Simulation summary

## PuB2C [R-3m, No. 166]
DFT-r2SCAN results
bulk modulus: 160 GPa

## Ge5Te6 [C2/m, No. 12]
DFT-r2SCAN results
bulk modulus: 27 GPa

## Pt3Ru [P4/mmm, No. 123]
DFT-r2SCAN results
bulk modulus: 286 GPa

## NiAs-type TiAs
DFT-r2SCAN results
bulk modulus: 125 GPa

## MnCa2S3 [Pnma, No. 62]
r2SCAN+rVV10 results
bulk modulus: 57 GPa

## CdIrLu4 [F-43m, No. 216]
DFT-r2SCAN results
bulk modulus: 71 GPa

## IrSc3B7 [Cmcm, No. 63]
DFT-r2SCAN results
bulk modulus: 208 GPa

## LiLa2TaO6 [P21/c]
DFT-r2SCAN results
bulk modulus: 103 GPa

## Pb5Te6 [C2/m]
r2SCAN+rVV10 results
bulk modulus: 31 GPa

## Ca2Pt8Si [Amm2]
DFT-r2SCAN results
bulk modulus: 166 GPa

## CrVO5 [P4/n]
r2SCAN+U+rVV10 results
bulk modulus: 48 GPa

## TcCr8 [R-3, No. 148]
DFT-r2SCAN results
bulk modulus: 134 GPa